We ran HSE06+D3(BJ) on Nb_Sb (site 2 of 4) in rhombohedral Sb8 Te3 (R-3m) (4.17% Nb doping) and found that its near-Fermi-level density of states (DOS, window half-width ≈ 0.4 eV) is 0.261 states/eV per atom.
We ran GGA-PBEsol on orthorhombic Pd2 Sc1 Y1 (Immm) and found that its near-Fermi-level density of states (DOS, window half-width ≈ 0.4 eV) is 0.701 states/eV per atom.
When Ge_Ta in tetragonal Si1 Ta2 (I4/mcm) (1 out of 16) is calculated with GGA-PBEsol, the near-Fermi-level density of states (DOS, window half-width ≈ 0.4 eV) is 0.577 states/eV per atom.
When Ca2PtAl3 (R-3m) is calculated with rev-vdW-DF2, the near-Fermi-level density of states (DOS, window half-width ≈ 0.4 eV) is 0.461 states/eV per atom.
When tetragonal Au3 Yb5 (I4/mcm) is calculated with r2SCAN meta-GGA (remark: doubtful), the near-Fermi-level density of states (DOS, window half-width ≈ 0.4 eV) is 6.463 states/eV per atom.
When cubic Li3 Nb4 O12 Sr1 (Im-3) is calculated with DFT-LDA, the near-Fermi-level density of states (DOS, window half-width ≈ 0.4 eV) is 0.143 states/eV per atom.
We ran r2SCAN+SOC on trigonal Au1 Pd2 Sb1 Sn1 (P3m1) and found that its near-Fermi-level density of states (DOS, window half-width ≈ 0.4 eV) is 0.378 states/eV per atom.
When In_Sn in Cr3Si-type Mo3Sn (1 out of 8) is calculated with r2SCAN+rVV10+SOC, the near-Fermi-level density of states (DOS, window half-width ≈ 0.4 eV) is 0.549 states/eV per atom.
We ran HSE12 on Ti4CoIr3 (Cmmm) and found that its near-Fermi-level density of states (DOS, window half-width ≈ 0.4 eV) is 0.494 states/eV per atom, its spin polarization near the Fermi level is 11.24 % and its maximum atom-resolved spin moment is 1.954 Bohr magnetons.
When BaAg2Al2 (I4/mmm) is calculated with r2SCAN meta-GGA, the near-Fermi-level density of states (DOS, window half-width ≈ 0.4 eV) is 0.515 states/eV per atom.
When Li_Ag (site 6 of 6) in orthorhombic Ag11 Cu1 Sb1 Sn3 (Pmm2) (1 out of 22) is calculated with r2SCAN meta-GGA, the near-Fermi-level density of states (DOS, window half-width ≈ 0.4 eV) is 0.254 states/eV per atom.
We ran GGA-PBEsol on YScIn6 (P4/mmm) and found that its near-Fermi-level density of states (DOS, window half-width ≈ 0.4 eV) is 0.425 states/eV per atom.
When Nb_Ti (next to 9 Pd and 5 Ti) in tetragonal Pd5 Ti3 (P4/mmm) (1 out of 12) is calculated with r2SCAN meta-GGA, the near-Fermi-level density of states (DOS, window half-width ≈ 0.4 eV) is 0.723 states/eV per atom.
When SrZrCu10 (Pmmm) is calculated with HISS, the near-Fermi-level density of states (DOS, window half-width ≈ 0.4 eV) is 0.378 states/eV per atom.
We ran BEEF-vdW on Ag_Ni in tetragonal Au2 Fe1 Ni1 (P4mm) (1 out of 8) and found that its near-Fermi-level density of states (DOS, window half-width ≈ 0.4 eV) is 0.724 states/eV per atom, its spin polarization near the Fermi level is -56.81 %, its net spin magnetization integrated over the cell is 25.82 Bohr magnetons and its maximum atom-resolved spin moment is 2.775 Bohr magnetons.
We ran DFT-LDA on Zr substituting for Ta in 2H-TaSe2 (P63/mmc) (7.14% Zr) (remark: doubtful: the cells may differ in a second way, such as a distortion that only some of them made, so their differences needn't come from the stated change) and found that its near-Fermi-level density of states (DOS, window half-width ≈ 0.4 eV) is 0.620 states/eV per atom.
We ran r2SCAN meta-GGA on V_Si⁰ in orthorhombic Cu3 Si1 Y2 (Fmmm) (calculated in a cell of 36 atoms) and found that its near-Fermi-level density of states (DOS, window half-width ≈ 0.4 eV) is 0.585 states/eV per atom.
We ran MVS on Hf_Zr (site 2 of 2) in rhombohedral N5 Ti1 Zr4 (R-3m) (8.33% Hf doping) and found that its near-Fermi-level density of states (DOS, window half-width ≈ 0.4 eV) is 0.345 states/eV per atom.
When Pt_Ir (site 2 of 3) in trigonal Ir1 Ru3 (P3m1) (11.1% Pt doping) is calculated with DFT-LDA (remark: doubtful: the k-mesh, or the interpolation on it, may be too coarse), the near-Fermi-level density of states (DOS, window half-width ≈ 0.4 eV) is 0.847 states/eV per atom.
When Ni_Au in trigonal Au2 Zn3 (P-3m1) (1 out of 18) is calculated with r2SCAN meta-GGA, the near-Fermi-level density of states (DOS, window half-width ≈ 0.4 eV) is 0.338 states/eV per atom.
We ran optPBE-vdW on Sn_Cr in AlB2-type CrB2 (1 out of 8) and found that its near-Fermi-level density of states (DOS, window half-width ≈ 0.4 eV) is 0.555 states/eV per atom, its spin polarization near the Fermi level is 40.26 %, its net spin magnetization integrated over the cell is 11.93 Bohr magnetons and its maximum atom-resolved spin moment is 1.951 Bohr magnetons.
When Ag_Ni in rhombohedral Ba1 Ge1 Ni2 (R-3m) (1 out of 16) is calculated with r2SCAN+rVV10, the near-Fermi-level density of states (DOS, window half-width ≈ 0.4 eV) is 0.645 states/eV per atom.
When Zr2Ir3In2 (R-3m) is calculated with r2SCAN meta-GGA, the near-Fermi-level density of states (DOS, window half-width ≈ 0.4 eV) is 0.304 states/eV per atom.
When a neutral Nb vacancy in Nb2NiSi2 (Immm) (35-atom cell) is calculated with r2SCAN+rVV10, the near-Fermi-level density of states (DOS, window half-width ≈ 0.4 eV) is 0.394 states/eV per atom.
When Te_Se (site 2 of 4) in monoclinic Hf2 Se8 Ta1 Ti1 (P2/m) (1 out of 16) is calculated with r2SCAN+rVV10+SOC, the near-Fermi-level density of states (DOS, window half-width ≈ 0.4 eV) is 0.344 states/eV per atom.
When trigonal Nb1 S1 (P-3m1) is calculated with WC, the near-Fermi-level density of states (DOS, window half-width ≈ 0.4 eV) is 0.598 states/eV per atom.
When V_La⁰ in tetragonal Ag1 La2 Pt3 Sn4 (P-4m2) (calculated in a cell of 30 atoms) is calculated with GGA-PBEsol, the near-Fermi-level density of states (DOS, window half-width ≈ 0.4 eV) is 0.493 states/eV per atom.
We ran optB86b-vdW+U on tetragonal Eu1 Ru2 Si2 (I4/mmm) and found that its near-Fermi-level density of states (DOS, window half-width ≈ 0.4 eV) is 0.614 states/eV per atom, its spin polarization near the Fermi level is 28.47 % and its maximum atom-resolved spin moment is 6.695 Bohr magnetons.
When Au_Zn⁰ in orthorhombic Au2 Mg3 Zn2 (Cmmm) (calculated in a cell of 28 atoms) is calculated with MS1 (remark: doubtful), the near-Fermi-level density of states (DOS, window half-width ≈ 0.4 eV) is 0.260 states/eV per atom.
We ran r2SCAN+rVV10 on Zn_Cu in tetragonal Al2 Cu1 Ni1 Pt2 Ti2 (P-4m2) (1 out of 4) and found that its near-Fermi-level density of states (DOS, window half-width ≈ 0.4 eV) is 0.544 states/eV per atom.
We ran HSE06 hybrid DFT on V_Y⁰ in tetragonal Ge1 P1 Ru2 Y1 (I4mm) (calculated in a cell of 25 atoms) and found that its near-Fermi-level density of states (DOS, window half-width ≈ 0.4 eV) is 0.320 states/eV per atom.
We ran HSEsol on W substituting for Mo in TiMoAlN (P63mc) (1 in 8) and found that its near-Fermi-level density of states (DOS, window half-width ≈ 0.4 eV) is 0.428 states/eV per atom.